DFT results

According to RPBE, O vacancy near the amorphous HfO$_{2}$/amorphous In$_{3}$GaZn$_{2}$O$_{8}$ interface (2.8 Å into the amorphous In3GaZn2O8 from interface 2, total charge 0, reaction: the O vacancy + H2 → 2 H on its cations) (remark: one path at one site in one model; not checked against measurements) has a forward activation energy of 0.74 eV, an activation energy for the reverse reaction, E$_{a}$,r of 1.15 eV and a total-energy change from initial to final state of -0.41 eV.
At the transition-state theory on r²SCAN+rVV10 level, the reaction O-Hf(C5H5)(NMe2)(OH)* + H2O → O-Hf(C5H5)(OH)2* + HNMe2 (co-reactant's ligand exchange; following O-H* + HfCp(NMe2)3 → O-Hf(C5H5)(NMe2)2* + HNMe2 and then O-Hf(C5H5)(NMe2)2* + H2O → O-Hf(C5H5)(NMe2)(OH)* + HNMe2; the grafted Hf is bonded to one O of the surface) on α-cristobalite SiO$_{2}$(101) surface with a single-silanol density of 4.9 nm⁻² (in-plane supercell area 1.63 nm²) (remark: this method missed its lab check on barriers) shows a log10 of the reaction rate per free site in s⁻¹ from the gas at 1 Torr and 300 °C of 4.7, a log10 of the reaction rate per free site in s⁻¹ from the gas at 1 Torr and 400 °C of 4.1, a log10 of the rate coefficient in s⁻¹ for crossing the barrier out of the adsorbed state at 100 °C of 8.8, a log10 of the rate coefficient in s⁻¹ for crossing the barrier out of the adsorbed state at 200 °C of 9.3, a log10 of the rate coefficient in s⁻¹ for crossing the barrier out of the adsorbed state at 300 °C of 9.7 and a log10 of the rate coefficient in s⁻¹ for crossing the barrier out of the adsorbed state at 400 °C of 9.9.
According to DFT-r2SCAN, an H atom (of a hydroxyl; nearest O at 0.966 and 2.62 Å; its O has Zn at 1.91 Å (which has 4 O), Zn at 2.05 Å (5 O)) at interstitial H (charge -1; as a hydroxyl; nearest metals Zn at 2.5 Å, Zn at 2.6 Å, Ga at 2.9 Å, In at 3.4 Å and Ga at 3.5 Å) in amorphous In-Ga-Zn oxide (In:Ga:Zn = 1:1:2) (remark: such values missed their lab check, which had only other elements; a learned potential made the glass; metals trap two of the electrons, and in HSE06 such forms are almost never as stable as charge +1) has a C_Q (e²qQ/h) of ²H of 0.303 MHz and a η (EFG) of 0.06.
At the r²SCAN+rVV10 level, the etch step (*Si)GeF3 + HCl(g) → *SiH + GeClF3(g) (HCl breaking the last Ge-Si back bond) on slab of Si(111) whose top-layer atoms are each capped with one H (A$_{cell}$ = 1.15 nm²) shows a Δμ$_{z}$ per cell (TS − initial surface, z pointing out of the surface) of -0.04 e Å, a Hirshfeld charge of the reacting Si in the TS of 0.04 e, a Hirshfeld charge of the reacting Ge in the TS of 0.54 e, a Hirshfeld charge of the reacting Cl in the TS of -0.10 e, a Hirshfeld charge of the reacting H in the TS of 0.00 e and an outward dipole difference per cell, μ$_{final}$ − μ$_{initial}$, between the surfaces after and before the step, with any gaseous product desorbed of 0.58 e Å.
According to ωB97M-V/C-PCM//B3LYP-D4, the aqueous oxidation of the Ge-Si bond of Ge(OSiH3)3-SiH3 (a cluster model of SiGe under its native oxide) by peracetic acid (3 further explicit waters, etchant at 1 mol/L, multistep oxidation) (remark: this method missed its lab check; ωB97M-V's barriers for Ge and SiGe are far above those from measured etch rates) has a ΔG‡ at 25 °C (maximum rise in G from the reactants or any prior minimum) of 59.6 kJ mol⁻¹ and a log10 of the reaction rate per bond in 1/s from the Eyring equation at 25 °C with 1 M etchant of 2.4.
According to B2GP-PLYP-D3(BJ)//ωB97X-D3(BJ), the gas-phase dissociation SiMe(NHMe) → Si(NHMe) + CH3 (remark: not checked against measurements) has a bond strength (BDE, 0 K) of 3.03 eV.
At the PBE0-D3(BJ)//ωB97X-D3(BJ) level, the gas-phase ion-pair dissociation e⁻ + WCl$_{3}$(OH) → WCl$_{2}$(OH)⁺ + Cl⁻ + e⁻ (remark: not checked against measurements; a ground state's spin is unsure) shows a 0 K thermochemical threshold energy of 7.91 eV.
At the PBEsol ΔSCF on HSE06 geometries level, an Al atom (bonded to 3 N at 1.88 to 1.91 Å; 1.9 Å from the defect's centre; 6.0 Å into the Al0.25Ga0.75N from the interface at the Ga face (0001) of Al0.25Ga0.75N) at an N vacancy (charge 0; spin moment 1 μB; 6.1 Å into the Al0.25Ga0.75N from the interface at the N face (000-1) of Al0.25Ga0.75N) in a stack of Al$_{0.25}$Ga$_{0.75}$N(0001)–Al$_{2}$O$_{3}$ interface structure (remark: atoms' shifts narrowly missed their lab check; one small model of the interface; the glass has partly ordered; includes a move of the unpaired electrons, which photoemission may not show; the frozen core made Al's shifts 12% off in test molecules) shows a core-hole screening term in the aluminum 2p photoemission shift from the mean line inside the Al$_{0.25}$Ga$_{0.75}$N before the defect is introduced of -0.51 eV.
According to PBEsol on HSE06 geometries, the V$_\text{Sn}$ defect in rutile SnO$_{2}$ (P4$_{2}$/mnm) (charge -1, spin 1/2, about C1 symmetry, nucleus: Sn with 6 O at 2.00 to 2.26 Å, 3.07 Å from the atom with the most spin) (remark: the state is in doubt) has a local spin population from Voronoi analysis of 0.000 electrons.
According to BEEF-vdW on rescaled rev-vdW-DF2 geometries, substitutional H at the Sc site 0.2 Å below the Al/Sc-terminated Al$_{3}$Sc(111) surface (H sits at the side of the vacancy, whose formation is included) (remark: the same calculation in rev-vdW-DF2 missed its lab check on pure metals) has a substitution energy (H taken from gaseous ½ H2, Sc returned to solid Sc) of 2.28 eV and a segregation energy E$_{seg}$ with respect to the same type of site at a depth of 4.9 Å (negative if this site is favoured) of -0.81 eV.
At the HSE06 on r²SCAN geometries level, an O atom (bonded to 4 Zn; 3.66 Å from the defect) at an O vacancy holding one H (charge -1; as H on metal; the missing O was bonded to 3 Ga; nearest metals In at 1.6 Å, Zn at 1.7 Å, In at 2.6 Å, Ga at 2.7 Å and Zn at 3.9 Å) in amorphous In-Ga-Zn oxide (In:Ga:Zn = 1:2:1) (remark: such values missed their lab check; a learned potential made the glass; metals trap two of the electrons, and in HSE06 such forms are almost never as stable as charge +1) shows a C_Q(¹⁷O) of -2.41 MHz.
According to DFT-r2SCAN, a Zn atom (bonded to 4 O; 3.73 Å from the defect) at interstitial H (charge -1; as H on metal; nearest metals In at 1.7 Å, Ga at 2.8 Å, Ga at 3.5 Å and Zn at 3.7 Å) in low-density a-InGaZnO$_{4}$ model with ρ = 4.75 g·cm⁻³ (remark: such values missed their lab check; a learned potential made the glass; usually not the lowest form at this charge) has an electric quadrupole interaction constant C_Q(⁶⁷Zn) of 43.9 MHz and a η (EFG) of 0.56.